Computed values

FeB2O4 (space group C2/c) by HSE06 hybrid DFT (remark: not the ground state) → mean distance from the Fe site to its 6 nearest neighbours 2.172 Å
FePtF6 (space group R-3), on the lattice of CuPtF6 by r2SCAN meta-GGA → mean distance from the Fe site to its 6 nearest neighbours 1.948 Å
monoclinic MnFe$_2$S$_4$ (space group No. 12) by DFT (PBEsol) (remark: doubtful) → mean distance from the Fe site to its 6 nearest neighbours 2.263 Å